We ran r2SCAN meta-GGA on Ti2P in P-62m and found that its resistivity from phonons at 300 K (in the basal plane) is 150.4 μΩ cm, its resistivity from phonons at 300 K (along c) is 232.0 μΩ cm, its electron-phonon coupling constant λ is 0.794 and its electrons' mean free path at 300 K is 1.728 nm.
When HfPd5 in Cmmm, no. 65 is calculated with DFT (PBEsol), the lowest optical phonon at the zone centre (negative if imaginary) is 115.3 cm⁻¹.
When WCo in Pmma, no. 51 (+1.5% biaxial strain in the (001) plane, other dimensions held) is calculated with r2SCAN meta-GGA, the mean distance to the nearest neighbour is 2.587 Å, the shortest distance from W to its first shell of neighbours is 2.587 Å and the longest distance from W to its first shell of neighbours is 2.755 Å.
We ran PET-OMat-S+D3(BJ) (machine-learned potential) on In2GaN3 in P-3m1 (+1% biaxial strain in the (0001) plane) and found that its energy relative to the unstrained cell is 2.995 meV/atom and its mean in-plane stress, positive in tension is 4.052 GPa.
When Sr3ZnO4 in Cmmm, no. 65 is calculated with rigid-ion Morse (force field) (remark: doubtful: it relaxed to a cell whose proportions differ from the given one's by over 8%), the volume is 15.2 Å³ per atom.
We ran r2SCAN meta-GGA on ordered Mg0.5Cd0.5Te in I-42d, no. 122 (remark: without LO-TO splitting) and found that its top optical phonon is 257 cm⁻¹.
When MoNi5 in Cmmm, no. 65 is calculated with SevenNet-0 (machine-learned potential) (remark: without LO-TO splitting), the top optical phonon is 279 cm⁻¹.
When TlVF6 in R-3m, no. 166 is calculated with rVV10, the lowest optical phonon at the zone centre (negative if imaginary) is -41.92 cm⁻¹.